* trigonal FrAsP2O8 in P-3: r2SCAN arsenic 4s occupation number per atom 0.6, VBM-referenced center of mass of the occupied As 4s partial DOS -11.62 eV, arsenic 4p occupation number per atom 1.2, VBM-referenced center of mass of the occupied As 4p partial DOS -7.87 eV, phosphorus 3p occupation number per atom 1.1, VBM-referenced center of mass of the occupied P 3p partial DOS -5.26 eV
* orthorhombic Rb2TeS2 in Cmc21: r²SCAN+rVV10 rubidium 4p occupation number per atom 6.0, VBM-referenced center of mass of the occupied Rb 4p partial DOS -10.99 eV, tellurium 5s occupation number per atom 1.8, VBM-referenced center of mass of the occupied Te 5s partial DOS -11.25 eV, tellurium 5p occupation number per atom 3.9, sulfur 3p occupation number per atom 4.9